1. solid Bi2(Et)4, molecular crystal, space group P21/c, 2 formula units per primitive cell: rev-vdW-DF2 mean Bi-Bi bond length 3.037 Å, mean distance between bonded bismuth and carbon atoms 2.316 angstrom, shortest nonbonded H...H distance between molecules 2.19 angstrom, minimum intermolecular C–H distance 2.86 angstrom, shortest nonbonded C...C distance between molecules 3.60 angstrom, shortest nonbonded Bi...Bi distance between molecules 4.33 angstrom